When Y2Bi12HfRuO24 (R-3) is calculated with r2SCAN, the modulus of rigidity is 28 GPa and the modulus of elasticity is 74 GPa.
When Zr7ReB16 (P6/mmm) is calculated with r2SCAN, the modulus of rigidity is 216 GPa and the modulus of elasticity is 504 GPa.
When HfIrSi (Pnma) is calculated with r2SCAN, the modulus of rigidity is 124 GPa and the modulus of elasticity is 314 GPa.
When Pt6Cu5As (Immm) is calculated with r2SCAN, the modulus of rigidity is 60 GPa and the modulus of elasticity is 163 GPa.
We ran r2SCAN on RbV3W6Si18N36 (P-6m2) and found that its modulus of rigidity is 46 GPa and its modulus of elasticity is 116 GPa.
We ran r2SCAN on Sc3CuZn2N (P4/nmm) and found that its modulus of rigidity is 61 GPa and its modulus of elasticity is 155 GPa.
When CuMoO3 (P-1) is calculated with r²SCAN+U, the modulus of rigidity is 51 GPa and the modulus of elasticity is 132 GPa.
We ran r2SCAN on TlIn(BO3)2 (R-3) and found that its modulus of rigidity is 60 GPa and its modulus of elasticity is 160 GPa.
We ran r2SCAN on TiMnAl (P4_122) and found that its modulus of rigidity is 87 GPa and its modulus of elasticity is 202 GPa.
When SrPtO3 (Pnma) is calculated with r2SCAN, the modulus of rigidity is 41 GPa and the modulus of elasticity is 106 GPa.
When AlSi3N (Cc) is calculated with r2SCAN, the modulus of rigidity is 67 GPa and the modulus of elasticity is 167 GPa.
We ran r2SCAN on Sr3PdO4 (P2/m) and found that its modulus of rigidity is 58 GPa and its modulus of elasticity is 145 GPa.
We ran r2SCAN on Rb2CdO2 (C2/c) and found that its modulus of rigidity is 12 GPa and its modulus of elasticity is 34 GPa.
When Ba3V6O17(O2) (P1) is calculated with r2SCAN, the modulus of rigidity is 24 GPa and the modulus of elasticity is 64 GPa.
When Zn4In3Ga3As6Te4 (Pc) is calculated with r²SCAN+rVV10, the modulus of rigidity is 31 GPa and the modulus of elasticity is 80 GPa.
When Mg3Se2S (Immm) is calculated with r²SCAN+rVV10, the modulus of rigidity is 51 GPa and the modulus of elasticity is 124 GPa.